With GLLB-SC, we obtain for trigonal SrGaSb (strontium gallium antimonide) (P3m1, No. 156) a direction-averaged hole mass m_h (harmonic mean) of 0.233 m0.